[DFT-PBEsol] trigonal HfTaC (hafnium tantalum carbide) (P3m1) (remark: doubtful: the cell is unstable against strain in DFT): second-order elastic constant C11 = 410.5 GPa, second-order elastic constant C12 = 95.95 GPa, second-order elastic constant C13 = 98.93 GPa, second-order elastic constant C33 = 400.0 GPa, second-order elastic constant C44 = -5.77 GPa